Calculated properties

Formula & Space group & Method & Remark & Result \\
\hline
AsAu₂Pd₁₀Sb & I4/mmm & SevenNet-l3i5 (machine-learned potential) & - & Hill-averaged shear modulus GH 33.32 GPa; isotropic Young's modulus in the Voigt–Reuss–Hill (VRH) scheme 92.40 GPa; highest zone-center phonon frequency of the computed cell 219.7 1/cm; ΔE_mix vs. P4/mmm Pd₅AuAs and P4/mmm Pd₅AuSb 5.660 meV atom⁻¹; νH 0.387; aggregate compressional wave velocity VP 3.967 km/s \\
Cd₂Ge₄MnRe₅ & Cmmm & MACE-MPA-0 (machine-learned potential) & not the ground state & Hill-averaged shear modulus GH 56.05 GPa; isotropic Young's modulus in the Voigt–Reuss–Hill (VRH) scheme 147.8 GPa; highest zone-center phonon frequency of the computed cell 206.7 1/cm; νH 0.318; aggregate compressional wave velocity VP 4.272 km/s; S-wave velocity of the polycrystalline material 2.206 km/s \\
Cr₄MoSc & F4̄3m & SevenNet-l3i5 (machine-learned potential) & - & Hill-averaged shear modulus GH 53.54 GPa; isotropic Young's modulus in the Voigt–Reuss–Hill (VRH) scheme 147.9 GPa; elastic stiffness c11 267.8 GPa; elastic stiffness c12 177.8 GPa; elastic stiffness c44 60.16 GPa; νH 0.381 \\
Pd₂TiZn & I4/mmm & DFT-HSE06 & - & Hill-averaged shear modulus GH 64.08 GPa; isotropic Young's modulus in the Voigt–Reuss–Hill (VRH) scheme 170.5 GPa; elastic stiffness c11 202.7 GPa; elastic stiffness c12 152.9 GPa; elastic stiffness c13 138.3 GPa; elastic stiffness c33 247.7 GPa \\
AuMn₆NiTa₄ & P3̄m1 & MACE-MPA-0 (machine-learned potential) & - & Hill-averaged shear modulus GH 60.72 GPa; isotropic Young's modulus in the Voigt–Reuss–Hill (VRH) scheme 166.9 GPa; highest zone-center phonon frequency of the computed cell 291.3 1/cm; ΔE_mix vs. P63/mmc Ta₂Mn₃Au and P63/mmc Ta₂Mn₃Ni 13.36 meV atom⁻¹; νH 0.375; aggregate compressional wave velocity VP 4.789 km/s \\
Ni₃PtV₆ & Amm2 & PET-OMat-S (machine-learned potential) & - & Hill-averaged shear modulus GH 41.69 GPa; isotropic Young's modulus in the Voigt–Reuss–Hill (VRH) scheme 116.8 GPa; highest zone-center phonon frequency of the computed cell 318.9 1/cm; νH 0.400; aggregate compressional wave velocity VP 5.326 km/s; S-wave velocity of the polycrystalline material 2.170 km/s \\
Al12Co2Ni & C2/m & EAM (force field) & doubtful: it relaxed to a cell whose proportions differ from the given one's by over 8% & Hill-averaged shear modulus GH 41.11 GPa; isotropic Young's modulus in the Voigt–Reuss–Hill (VRH) scheme 108.3 GPa; highest zone-center phonon frequency of the computed cell 369.7 1/cm; ΔE_mix vs. Cmmm Al₄Co and Cmmm Al₄Ni -7.024 meV atom⁻¹; νH 0.318; aggregate compressional wave velocity VP 6.453 km/s \\
CaRb₂Se₄Sn₂ & C2/m & DFT-PBEsol & - & Hill-averaged shear modulus GH 11.44 GPa; isotropic Young's modulus in the Voigt–Reuss–Hill (VRH) scheme 29.46 GPa; νH 0.287; aggregate compressional wave velocity VP 2.903 km/s; S-wave velocity of the polycrystalline material 1.585 km/s \\
Co₃Ge₄NiPd₄ & I4̄2m & SevenNet-l3i5 (machine-learned potential) & - & Hill-averaged shear modulus GH 33.11 GPa; isotropic Young's modulus in the Voigt–Reuss–Hill (VRH) scheme 93.13 GPa; highest zone-center phonon frequency of the computed cell 282.8 1/cm; ΔE_mix vs. P4/nmm PdNiGe and P4/nmm PdCoGe -8.777 meV atom⁻¹; νH 0.406; aggregate compressional wave velocity VP 4.723 km/s \\
Al₃Cu₄GaO₈ & C2/m & SevenNet-l3i5 (machine-learned potential) & - & Hill-averaged shear modulus GH 67.84 GPa; isotropic Young's modulus in the Voigt–Reuss–Hill (VRH) scheme 179.2 GPa; highest zone-center phonon frequency of the computed cell 768.7 1/cm; ΔE_mix vs. P63/mmc CuAlO₂ and P63/mmc CuGaO₂ 4.534 meV atom⁻¹; νH 0.320; aggregate compressional wave velocity VP 6.977 km/s \\
TiFe2Rh & F-43m & PET-OMat-S (machine-learned potential) & - & Hill-averaged shear modulus GH 64.89 GPa; isotropic Young's modulus in the Voigt–Reuss–Hill (VRH) scheme 173.1 GPa; elastic stiffness c11 231.3 GPa; elastic stiffness c12 144.9 GPa; elastic stiffness c44 85.22 GPa; νH 0.334 \\
AlGaSeSTe & Cc & SevenNet-0 (machine-learned potential) & - & Hill-averaged shear modulus GH 12.98 GPa; isotropic Young's modulus in the Voigt–Reuss–Hill (VRH) scheme 31.85 GPa; highest zone-center phonon frequency of the computed cell 371.5 1/cm; ΔE_mix vs. Cc Ga₂SeSTe and Cc Al₂SeSTe 6.073 meV atom⁻¹; νH 0.227; aggregate compressional wave velocity VP 3.073 km/s \\
Ba₂InPPb & P2₁/m & PET-MAD-S 1.6 (machine-learned potential) & - & Hill-averaged shear modulus GH 13.98 GPa; isotropic Young's modulus in the Voigt–Reuss–Hill (VRH) scheme 35.65 GPa; νH 0.275; aggregate compressional wave velocity VP 2.858 km/s; S-wave velocity of the polycrystalline material 1.592 km/s; Debye characteristic temperature from elastic data 157.3 K \\
Al₉Pd₂Sr₃ & Immm & PET-OMAD-S (machine-learned potential) & - & Hill-averaged shear modulus GH 41.43 GPa; isotropic Young's modulus in the Voigt–Reuss–Hill (VRH) scheme 100.2 GPa; νH 0.210 \\
Co₄FeNi₃ & R3m & MEAM (force field) & - & Hill-averaged shear modulus GH 86.13 GPa; isotropic Young's modulus in the Voigt–Reuss–Hill (VRH) scheme 227.4 GPa; elastic stiffness c11 335.2 GPa; elastic stiffness c12 146.9 GPa; elastic stiffness c13 144.1 GPa; elastic stiffness c33 355.9 GPa \\
Ba₄Ca₂Sr₃ & C2/m & PET-MAD-S 1.6 (machine-learned potential) & - & Hill-averaged shear modulus GH 4.35 GPa; isotropic Young's modulus in the Voigt–Reuss–Hill (VRH) scheme 11.54 GPa; νH 0.327; aggregate compressional wave velocity VP 2.392 km/s; S-wave velocity of the polycrystalline material 1.212 km/s; Debye characteristic temperature from elastic data 106.0 K \\